First-principles data

Cd4Zn2S5Te (#156), pressure: 0.5 GPa; Stillinger-Weber (force field); lowest optical phonon at the zone centre (negative if imaginary) 41.19 cm⁻¹
B2NP (#187), pressure: 3 GPa; GFN1-xTB (tight binding); lowest optical phonon at the zone centre (negative if imaginary) -486.6 cm⁻¹